DFT results

We ran r2SCAN+rVV10 on the reaction Fe* + TiCl4(g) → [1 Ti in Fe's place, with 1 Cl adsorbed]* + FeCl3(g) at a top Fe atom (originally bonded to 5 O) on bare α-Fe2O3(01-12) (1.35 nm² cell) (remark: not checked against measurements) and found that its calculated reaction energy of the conversion reaction is -0.81 eV.
When the reaction Al* + BBr3(g) → [1 B in Al's place]* + AlBr3(g) at a top Al atom (originally bonded to 3 O) on clean amorphous Al2O3 surface (surface area of 1.11 nm² per cell) is calculated with ωB97M-V//r2SCAN+rVV10 (remark: not checked against measurements; one patch of a glass that a learned potential made), the calculated reaction energy of the conversion reaction is -1.80 eV.
When the reaction Hf* + 2 Al(CH3)3(g) → [2 Al in Hf's place, with 2 CH3 adsorbed]* + Hf(CH3)4(g) at a top Hf atom (originally bonded to 5 O) on clean amorphous HfO2 surface (surface area of 1.19 nm² per cell) is calculated with r2SCAN+rVV10 (remark: not checked against measurements; one patch of a glass that a learned potential made; the new atom lies far from the old one's site), the calculated reaction energy of the conversion reaction is -1.19 eV.
We ran r2SCAN+rVV10 on the reaction Zr* + NbCl5(g) → [1 Nb in Zr's place, with 1 Cl adsorbed]* + ZrCl4(g) at a top Zr atom (originally bonded to 6 O) on bare (-111) surface of monoclinic ZrO2 (surface area of 1.33 nm² per cell) (remark: not checked against measurements) and found that its calculated reaction energy of the conversion reaction is -1.17 eV.
We ran ωB97M-V//r2SCAN+rVV10 on the reaction Zn* + TiCl4(g) → [1 Ti in Zn's place, with 2 Cl adsorbed]* + ZnCl2(g) at a top Zn atom (originally bonded to 3 O) on clean w-ZnO(10-10) (surface area of 1.34 nm² per cell) (remark: not checked against measurements) and found that its calculated reaction energy of the conversion reaction is -2.93 eV.